Simulation summary

chromium phosphorus tetrasulfide (CrPS4), 2D slab by rev-vdW-DF2 => conduction band minimum below the vacuum level 5.19 eV